Calculated properties

When a Ga atom (with a share of the trapped electrons; neighbours O at 1.87, 1.89 and 1.93 Å; nearest metal In at 2.67 Å; 3.57 Å from the defect) at interstitial H (charge -1; as a hydroxyl; nearest metals Ga at 2.4 Å, In at 2.5 Å, Zn at 2.6 Å, In at 2.6 Å and Ga at 3.5 Å) in amorphous InGaZnO4 quenched at 3 K/ps is calculated with LAK on r²SCAN geometries (remark: such values missed their lab check; a learned potential made the glass; metals trap two of the electrons, and in HSE06 such forms are almost never as stable as charge +1; includes a lasting rearrangement of the glass), the ⁷¹Ga quadrupolar coupling constant C_Q is 16.6 MHz and the quadrupolar asymmetry is 0.69.